Simulation summary

r²SCAN gives a Ga atom (bonded to 5 O at 1.89 to 2.00 Å) in InGaZnO4 with an amorphous structure (defect-free quenched configuration #1) (remark: such values missed their lab check; a learned potential made the glass; the sign means little, as η is near 1) a quadrupole coupling C_Q of ⁷¹Ga of 17.1 MHz and a field-gradient asymmetry η of 0.96. ωB97M-V//PBE0-D3(BJ) predicts that the gas-phase reaction SiCl3(SH) → SiCl3 + SH (remark: not checked against measurements) has a bond dissociation enthalpy at 298 K of 378.7 kJ/mol, a Gibbs energy of reaction at 298 K and 1 bar of 334 kJ/mol, a Gibbs energy of reaction at 500 K and 1 bar of 303 kJ/mol and a Gibbs energy of reaction at 700 K and 1 bar of 273 kJ/mol. HSE06 predicts that a Si dangling bond backed by two C and one N near the nitrided SiO2/4H-SiC(11-20) interface (0.6 Å into the 4H-SiC from interface 2, total charge +1, reaction: Si-H + H on an anion → bare Si + H2) (remark: one path at one site in one model; the reactants have a lower arrangement; this method missed its lab check) has a forward barrier of 0.64 eV and a reaction energy (final less initial state) of 0.28 eV. ωB97X-D3(BJ) gives gaseous ZnCl⁻ (singlet, anion of: zinc monochloride) a zero-point energy of 0.012 eV and a harmonic wavenumber of 198 cm-1. r2SCAN-D4//ωB97X-D3(BJ) gives gaseous SiHMeCl2 (name: dichloro(methyl)silane) (remark: this method's mean absolute error is over its lab check's limit; the ion is at best metastable) an adiabatic electron affinity of 0.22 eV. scalar-relativistic r2SCAN predicts that the ruthenium–lutetium neutral-atom pair in isolation (interaction energy as a fraction of the bare internuclear repulsion, lowest state identified) (remark: not checked against measurements) has a screening function (0.8 Å apart) of 0.0106, a screening function (0.9 Å apart) of 0.00695, a screening function (1 Å apart) of 0.00454, a screening function (1.1 Å apart) of 0.00295, a screening function (1.2 Å apart) of 0.00190 and a screening function (1.3 Å apart) of 0.00119. r2SCAN with a full core hole predicts that an O atom (neighbours Ga at 1.82 Å (which has 4 O), Ga at 1.89 Å (4 O), Ga at 2.11 Å (5 O); 2.31 Å from the defect) at an O vacancy (charge +2; the missing O was bonded to 4 Ga; nearest metals Ga at 2.1 Å, Ga at 2.2 Å, Ga at 2.3 Å, Ga at 2.4 Å and Ga at 3.3 Å) in amorphous Ga2O3 (1 eV broadening, energy scale calibrated to ZnO's measured peak) (remark: not checked against measurements; a learned potential made the glass) has a peak cross-section of the O K-edge absorption (1st of 3 peaks) of 1.33 Mb, a peak cross-section of the O K-edge absorption (2nd of 3 peaks) of 0.88 Mb and a peak cross-section of the O K-edge absorption (3rd of 3 peaks) of 0.37 Mb. r²SCAN gives a •N=Si2 center near the interface of Si2N2O on Si(001) (4.7 Å deep in a-Si2N2O, measured from interface 2) (remark: one site in one model; shallow levels aren't counted) a stable charge across the gap of Si of -1 e. transition-state theory on r2SCAN+rVV10 predicts that the reaction [C4H9O3P]H* + Ru(EtCp)(dmpd) → [C4H9O3P]Ru(EtCp)* + Hdmpd (Ru(EtCp)(dmpd) = (2,4-dimethylpentadienyl)(ethylcyclopentadienyl)ruthenium) at a full inhibitor layer of butylphosphonic acid (bound by BuPO3H2 + OH* → PC4H10O3* + H2O; 0.7 per nm²) on SiOCH model surface of methylated a-SiO2 (2.8 Si-CH3/nm², 1.4 OH/nm²) (10 Pa gas pressure, 1.45 nm² cell) (remark: not checked against measurements; from a constrained structure, not a true saddle; one patch of a glass that a learned potential made; the slab may have a lower form; the top may be a constrained point on the way into the layer; with estimated vibrations) has a Arrhenius activation energy of the reaction from the adsorbed state (250 °C) of 1.65 eV, a log10 of the prefactor of the reaction from the adsorbed state in s⁻¹ (250 °C) of 13.7, a log10 of the rate constant of the reaction from the adsorbed state in s⁻¹ (250 °C) of -2.1, a log10 of the reverse rate constant in s⁻¹ (250 °C) of 3.6 and a log10 of the reaction probability per collision (250 °C) of -13.9. PBEsol on r2SCAN+rVV10 geometries gives rutile TiO2 with 1 Ti replaced by Pb and 2 by Ta in a supercell of 8 formula units (energetically most favorable arrangement found, stress-free monoclinic cell (Cm), referred to ideal rutile axes with a ≤ b) (remark: not checked against measurements) a mean Born effective charge of Pb along a of 3.35 e, a mean Born effective charge of Pb along b of 3.35 e, a mean Born effective charge of Pb along c of 4.57 e, a mean Born effective charge of O along a of -2.62 e, a mean Born effective charge of O along b of -2.62 e and a mean Born effective charge of O along c of -3.24 e. transition-state theory on rev-vdW-DF2//r2SCAN+rVV10 predicts that the reaction Hf(NMe2)4 → C8H23HfN4* + H* (by C-H scission; Hf(NMe2)4 = tetrakis(dimethylamido)hafnium) at a full inhibitor layer of iodoethane (bound by EtI → C2H4* + I* + ½ H2; 2.5 per nm²) on bare ruthenium(0001) (10 Pa gas pressure, 1.57 nm² cell) (remark: not checked against measurements; assumes that the H is carried off; with estimated vibrations) has a log10 of the net rate per site in s⁻¹, ignoring competing reactions (150 °C) of -5.4, a log10 of the net rate per site in s⁻¹, ignoring competing reactions (250 °C) of -5.6 and a log10 of the net rate per site in s⁻¹, ignoring competing reactions (350 °C) of -5.8. r2SCAN+rVV10//rev-vdW-DF2 predicts that CF2C(O)CHC(CF)O* dissociation to CC(O)CHC(CF2)O* + F* at the (111) surface of copper (remark: not checked against measurements) has a reaction energy (each species adsorbed separately) of -0.49 eV. RPBE on r2SCAN geometries predicts that W impurity in NTa in P-6m2 (element-rich limits at μi = μi(pure element) or where a vacancy formation energy reaches zero, other compounds neglected) (remark: not checked against measurements) has an equilibrium activation energy of diffusion as an interstitial, from its most stable site (Ta-rich) of 13.75 eV and an equilibrium activation energy of diffusion as an interstitial, from its most stable site (N-rich) of 15.64 eV. PBEsol (partly with r2SCAN force constants) + T-matrix and Boltzmann transport gives a substitutional Bi atom (Bi_Si) in c-Si (q = +1, defect density 1×10²⁰ cm⁻³, without phonon-carrier scattering) (remark: the same calculation in r2SCAN missed its lab check on dopants that give free carriers; from a small supercell, whose images affect the defect strongly) a mean phonon-defect scattering rate from the mass change alone (1 THz) of 2.1 ns⁻¹, a mean phonon-defect scattering rate from the mass change alone (1.5 THz) of 25 ns⁻¹, a mean phonon-defect scattering rate from the mass change alone (2 THz) of 510 ns⁻¹, a mean phonon-defect scattering rate from the mass change alone (3 THz) of 70 ns⁻¹, a mean phonon-defect scattering rate from the mass change alone (4 THz) of 49 ns⁻¹ and a mean phonon-defect scattering rate from the mass change alone (6 THz) of 61 ns⁻¹. transition-state theory on rev-vdW-DF2//r2SCAN+rVV10 predicts that (cyclopentadienyl)tris(dimethylamido)hafnium adsorbed on a full inhibitor layer of trichloro(propyl)silane (bound by Si(nPr)Cl3 → SiC3H7* + 3 Cl*; 1.3 per nm²), less one molecule per cell, on bare tungsten(110) (10 Pa gas pressure, 1.48 nm² cell) (remark: not checked against measurements; the inhibitors move aside, over an unknown barrier; with estimated vibrations) has a log10 of the equilibrium fractional coverage by the intact molecule, ignoring reactions (250 °C) of 0.0. r2SCAN with HSE06 band edges gives As incorporated on the N sublattice (As_N) in wurtzite AlN (growth conditions chosen to minimise the dopant's formation energy, chemical potentials of -1.25 eV (As) and -3.26 eV (N) referenced to the elements) (remark: not checked against measurements) a formation energy with Fermi level at valence band top (charge +2) of 1.52 eV, a formation energy with Fermi level at valence band top (charge +1) of 2.26 eV, a formation energy with Fermi level at valence band top (charge 0) of 3.69 eV, a formation energy with Fermi level at valence band top (charge -1) of 9.44 eV, a formation energy with Fermi level at valence band top (charge -2) of 15.59 eV and a formation energy with Fermi level in mid gap of 3.69 eV. PBE0-D3(BJ)//ωB97X-D3(BJ) predicts that the gas-phase dissociative ionization e⁻ + Ir(EtCp)(C2H4)2 → Ir(C2H4)2 + EtCp⁺ + 2 e⁻ (remark: not checked against measurements; a ground state's spin is unsure) has a thermochemical threshold energy at 0 K of 11.60 eV. r2SCAN ΔSCF predicts that an O atom (of a hydroxyl; neighbours Ga at 1.88 Å (which has 4 O), In at 2.15 Å (4 O); H at 0.966 Å; 0.97 Å from the defect) at interstitial H (charge -1; as a hydroxyl; nearest metals Ga at 2.4 Å, In at 2.6 Å, Zn at 2.9 Å, Ga at 3.1 Å and Ga at 3.3 Å) in amorphous In-Ga-Zn oxide (In:Ga:Zn = 1:1:2) (remark: a learned potential made the glass; metals trap two of the electrons, and in HSE06 such forms are almost never as stable as charge +1; includes a lasting rearrangement of the glass; without the cell's charged background, about 0.2 eV higher per unit of positive charge) has a core-level O 1s binding-energy shift (relative to its element's mean in the defect-free film) of 1.60 eV. HSE06 (relaxed in HSE06) predicts that interstitial H in amorphous In-Ga-Zn oxide (In:Ga:Zn = 1:2:1) (remark: a learned potential made the glass; not checked against measurements; only 14 of 32 sites gave a value; in r2SCAN it would probably ionise first at some sites; a larger cell would probably lower r2SCAN's barrier at some sites) has a standard deviation over sites of the lowest single-hop barrier (charge -1, from H on metal to a hydroxyl) of 0.33 eV. scalar-relativistic r2SCAN gives an isolated pair of neutral Sc and Ga atoms (lowest electronic state found, positive if the Ga end is positive) a dipole moment (1.1 Å apart) of -6.77 D, a dipole moment (1.2 Å apart) of -6.72 D, a dipole moment (1.3 Å apart) of -6.71 D, a dipole moment (1.4 Å apart) of -6.73 D, a dipole moment (1.5 Å apart) of -6.78 D and a dipole moment (1.6 Å apart) of -6.85 D. r2SCAN-D4//ωB97X-D3(BJ) predicts that gaseous ReOCl (name: chlorooxorhenium) has an electronic energy of the quintet relative to the triplet of 0.29 eV. r2SCAN-D4//ωB97X-D3(BJ) predicts that the gas-phase dissociation C6H5Br → Ph + Br (parent molecule: bromobenzene) (remark: not checked against measurements) has a bond dissociation energy at 0 K of 3.38 eV. PBEsol on r2SCAN+rVV10 geometries gives a vacant O site at the 180° domain wall lying in the (100) plane of the polar o-phase (Pca2₁) of Hf0.5Zr0.5O2 (tetragonal pattern maintained, in-register polar layers, cation planes alternating along the c axis, defect charge 0, position (0.25, 0.25, 0.25) in nonpolar parent coordinates, O site with CN = 4, DW area per defect 51 Å²) (remark: not checked against measurements) a size of its energy difference between the two domains of 0.042 eV. r²SCAN gives the antipolar Pbca phase of HfO2 with 6.25% of the cations replaced by Y, another 3.12% by Ti and 1.56% of the O atoms removed for charge compensation (zero stress, one Hf29Y2TiO63 special quasirandom structure (SQS)) (remark: not checked against measurements) a shortest edge of the pseudocubic cell of 5.034 Å, a middle edge of the pseudocubic cell of 5.067 Å and a longest edge of the pseudocubic cell of 5.239 Å.